formula; system; functional; remark; nearest-neighbor Ir-O distance (charge state +3) [Å]; displacement of Ir from the lattice site in charge state +3 [Å]; nearest-neighbor Ir-O distance (charge state +2) [Å]; displacement of Ir from the lattice site in charge state +2 [Å]; nearest-neighbor Ir-O distance (charge state +1) [Å]; displacement of Ir from the lattice site in charge state +1 [Å]
zircon-type hafnium silicate; Ir incorporated on the Hf sublattice (IrHf); DD-RSH-CAM; this charge state isn't settled; 1.91; 0.24; 1.94; 0.36; 1.99; 0.23